formula & case & theory & result \\
\hline
polar orthorhombic (Pca21) HfO$_{2}$ with Sr on 3.12% of the cation sites and compensating vacancies on 1.56% of the O sites & (111) film, 0% epitaxial strain, one Hf$_{31}$SrO$_{63}$ SQS supercell & r2SCAN+rVV10 & effective coordination number (ECN) of Sr 6.3; mean Sr bond length 2.435 angstrom; effective coordination number (ECN) of Hf 6.7; mean Hf bond length 2.128 angstrom; effective coordination number (ECN) of O 3.4; mean O bond length 2.129 angstrom \\
polar orthorhombic (Pca21) ZrO2 with Sr on 3.12% of the cation sites and compensating vacancies on 1.56% of the O sites & clamped to the polar phase's (001) plane at -1% biaxial strain, in its own lowest orientation, one quasi-random Zr31SrO63 cell & r2SCAN+rVV10 & effective coordination number (ECN) of Sr 6.3; mean Sr bond length 2.435 angstrom; effective coordination number (ECN) of Zr 6.7; mean Zr bond length 2.136 angstrom; effective coordination number (ECN) of O 3.4; mean O bond length 2.136 angstrom \\